Crystal & Symmetry & Theory & Mass density [g/cm³] & Energy relative to competing phases [meV per atom] & Energy of cohesion [eV per atom] & Electronic DOS g(EF) [per eV per atom] \\
\hline
PaCo2Si2 & I4/mmm, No. 139 & r2SCAN & 9.15 & -94 & 5.75 & 0.49 \\
NaNb24C12O8 & P-3m1, No. 164 & r2SCAN & 6.79 & 50 & 7.18 & 0.27 \\